crystal & symmetry & system & method & remark & result \\
\hline
2D Al$_{2}$O$_{3}$ monolayer of the α-In$_{2}$Se$_{3}$ structure type & - & polar initial geometry, 4-coordinated metal lower and 6-coordinated metal upper, then relaxed & HSE06 on r²SCAN+rVV10 geometries & not checked against measurements; another form is lower than the polar one; the conduction edge is a shallow state that may depend on the vacuum's width & CBM energy at the Γ point referenced to the top-surface vacuum level -5.846 eV \\
clean m-HfO$_{2}$($\bar{1}$11) & - & N atom (bonded to 2 C and Zr; one of 2 alike) of intact adsorbed Zr(NMe2)4, adsorbate coverage of 0.76 per nm² & r²SCAN on r²SCAN+rVV10 geometries & - & ground-state Bader charge of N -1.28 e; final-state Bader charge of N, including the core-hole charge -1.20 e; Bader electrons gained by the adsorbate upon core-hole creation (overestimates the charge transfer) 0.18; range (max − min) of N 1s shifts over like atoms in the initial-state approximation 0.27 eV \\
Ta3N5 & Cmcm & Re on Ta's site, on the 8f site with 6 N neighbours at a mean 2.09 Å & r²SCAN & this charge state isn't settled & shortest Re–N separation, defect charge -1 1.96 Å; off-center displacement of Re (charge state -1) 0.02 Å; shortest Re–N separation, defect charge -2 1.93 Å; off-center displacement of Re (charge state -2) 0.30 Å \\
Pbca ZrO$_{2}$ doped with 3.12% Mg on the cation sublattice, with 1.56% charge-compensating plus 1.56% uncompensated vacancies on the O sublattice & - & fully relaxed Zr$_{31}$MgO$_{62}$ supercell, one special quasi-random structure & LDA & not checked against measurements & relative energy with respect to the ferroelectric Pca2_1 phase -9.5 meV per formula unit \\
gaseous GeHMe2Cl & - & name: chlorodimethylgermane & binary-encounter-Bethe (BEB) theory on G0W0 levels//ωB97X-D3(BJ) & this method missed its lab check & total electron ionization (EI) cross-section maximum 13.7 Å² \\
bare Rh(111) & - & ordered monolayer of the carboxylic acid C12H22O2 (R-COOH → RCOO* + ½ H2, R = undec-10-enyl) & r²SCAN+rVV10 on rev-vdW-DF2 geometries & this kind of calculation missed its lab check & SAM packing density with the lowest energy per adsorbate (4.02 vs 4.6 vs 5.36) 4.60 molecules/nm² \\
[Ce(C$_{2}$H$_{3}$O$_{2}$)(OH)(H$_{2}$O)$_{6}$]²⁺ complex in water & - & tricapped trigonal prismatic, singlet, ligand bound by 2 carboxyl O; ligand, in any protonation state: acetate & B3LYP-D4/C-PCM with no outer waters & - & largest harmonic wavenumber 3830 cm^-1 \\
Sn-O bond cleavage of the Sn(OH)$_{3}$-OGa(OH)$_{2}$(H$_{2}$O) cluster for an oxide of In, Ga, Zn or Sn such as IGZO or ITO, by HCl in aqueous solution & - & route starting with metal binding of the new group, in 1 M pre-associated etchant with 3 extra explicit solvent waters & ωB97M-V/SMD//B3LYP-D4 & this method missed its lab check; the metal has fewer neighbors than in many solids, so may react far more easily than its film; the metal may hold too few waters; ωB97M-V's barriers on metals are below measured ones; forms with a further bridge, which can be much lower, were left out & gas-phase electronic energy term in the Gibbs free energy barrier ΔG‡ at 25 °C 40.2 kJ/mol; implicit solvation term in ΔG‡ (25 °C) 10.8 kJ/mol; ΔZPE term of the free-energy barrier ΔG‡ at 25 °C 0.3 kJ/mol; thermal enthalpy part of the Gibbs energy barrier at 25 °C -2.4 kJ/mol; contribution of the entropy of activation to ΔG‡ at 25 °C (−TΔS‡) 4.3 kJ/mol \\
CH3CH2I adsorbed on Ru(0001) precovered with 0.6 cymene per nm² & - & 1.59 nm² cell, cymene: p-cymene & optB88-vdW//rev-vdW-DF2 & the same calculation in rev-vdW-DF2 missed its lab check on clean surfaces & E$_{ads}$ (negative if bound) -1.34 eV \\
LaF3(0001) & - & ligand transfer F* + Al(CH3)3 → CH3* + AlF(CH3)2, which hands CH3 to a top La atom (originally bonded to 9 F; already with 1 CH3 in place of as many F), 1.33 nm² cell & ωB97M-V//r²SCAN+rVV10 & r2SCAN+rVV10 missed its lab check on barriers; a higher saddle may lie on the way; a lower path may exist & forward activation barrier starting from the adsorbed reactant 1.69 eV; E$_{TS}$ relative to the separated reactants 0.17 eV; reverse activation barrier relative to the adsorbed products 0.34 eV \\
wurtzite GaN & P63mc & Mg on Ga's site next to Mg on Ga's site, charge -1, spin 1/2, about Cs symmetry, nucleus: Ga with 4 N at 1.93 to 1.95 Å, 1.93 Å from the atom with the most spin, mean of 2 alike & PBEsol on HSE06 geometries & the isotropic part lacks core polarization & gallium-69 contact hyperfine constant -60.0 MHz; dipolar hyperfine coupling T(⁶⁹Ga) (A∥ = A$_{iso}$ + 2T) -2.22 MHz \\
amorphous oxide with a metal composition of In:Ga:Zn = 1:1:4 & - & In atom (bonded to 4 O; to 5 O without the defect; 1.59 Å from the defect) at an O vacancy with one H 3.8 Å away (charge -1; as H on metal; the missing O was bonded to 1 In, 1 Ga and 2 Zn; the metals nearest to the vacant site are Zn at 1.6 Å, In at 1.6 Å, Zn at 2.1 Å, Zn at 2.4 Å and Ga at 2.9 Å) & LAK on r²SCAN geometries & such values missed their lab check, which had only other elements; a learned potential made the glass; it may ionize in a larger cell; metals trap two of the electrons, and in HSE06 such forms are almost never as stable as charge +1; the sign means little, as η is near 1 & ¹¹⁵In nuclear quadrupole coupling constant (C_Q) 207 MHz \\
amorphous Ga-Zn-O with Ga:Zn = 5:1 & - & O atom (bonded to 2 Ga and 1 Zn; 3.23 Å from the defect) at an O vacancy (charge +2; the missing O was bonded to 3 Ga; nearest metals Ga at 1.7 Å, Ga at 2.4 Å, Ga at 2.7 Å, Ga at 2.9 Å and Ga at 3.2 Å) & r²SCAN & not checked against measurements; a learned potential made the glass; without the cell's charged background, about 0.2 eV higher per unit of positive charge; with the core hole its sign may differ & ΔE$_{B}$(O 1s, initial state) with respect to the pristine-film O average 0.08 eV; defect-induced initial-state shift in the O 1s binding energy of the same atom -0.02 eV \\
wurtzite AlN & P6$_{3}$mc, #186 & O–Ge complex ($\mathrm{O_{N}}$–$\mathrm{Ge_{Al}}$), charge +1, spin 1/2, about Cs symmetry, nucleus: O with 3 Al at 1.83 to 1.84 Å, part of the defect, 2.48 Å from the atom with the most spin & HSE06 & this charge is never the stable one & atomic p spin population ρ$_{p}$ (PAW sphere) 0.111 electrons \\
amorphous In-Ga-O with In:Ga = 1:5 & - & O atom (bonded to 2 In and 1 Ga; 3.99 Å from the defect) at interstitial H (charge -1; as H on metal; nearest metals Ga at 1.5 Å, In at 2.3 Å, Ga at 2.3 Å, Ga at 3.5 Å and Ga at 3.5 Å) & HSE06 on r²SCAN geometries & such values missed their lab check; a learned potential made the glass; usually not the lowest form at this charge; includes a lasting rearrangement of the glass & ¹⁷O quadrupole coupling constant (C_Q) 4.10 MHz \\
amorphous In-Zn oxide (In:Zn = 1:1) & - & O atom (bonded to 2 In and 2 Zn; 3.41 Å from the defect) at an O vacancy with one H 2.2 Å away (charge -1; as H on metal; the missing O was bonded to 2 In and 1 Zn; the metals nearest to the vacant site are Zn at 1.7 Å, In at 1.7 Å, In at 1.9 Å, Zn at 3.1 Å and Zn at 3.5 Å) & HSE06 on r²SCAN geometries & such values missed their lab check; a learned potential made the glass; it may ionize in a larger cell; metals trap two of the electrons, and in HSE06 such forms are almost never as stable as charge +1 & ¹⁷O quadrupole coupling constant (C_Q) 1.39 MHz \\